{"formula": "bare Ta(110) slab", "case": "N atom (in N2; bonded to N, and to 3 Ta of the surface; one of 2 alike) of reacted N2O (split into N2 (on Ta) and O (on Ta)), at a coverage of 0.81/nm²", "xc": "r²SCAN+rVV10", "remark": "other products may be lower", "length of the N–N bond [Å]": 1.38, "shortest N(adsorbate)–Ta(surface) bond length [Å]": 2.11, "N-Ta bond length to surface (max) [Å]": 2.17, "Δz above the uppermost heavy atom of the adsorbate-free surface [Å]": 1.3}
{"formula": "o-HfO2", "sg": "#29", "case": "defect pair of a N atom occupying an O lattice site and a N atom occupying an O lattice site, defect charge +4, O site with CN = 4, C1 point symmetry", "xc": "PBEsol at r²SCAN's lattice", "d(N–N) at the defect [Å]": 1.135}